{"compound": "an O vacancy with added F near the interface of SiO2 on the polar faces of Al0.25Ga0.75N", "system": "1.0 Å into the amorphous SiO2 from interface 1, the metal face, (0001), of Al0.25Ga0.75N against SiO2", "method": "HISS", "remark": "one site in one model; the same calculation in HSE06 missed its lab check", "thermodynamic charge-state transition energy (+1/-1) from the valence band top of Al₀.₂₅Ga₀.₇₅N [eV]": 4.00}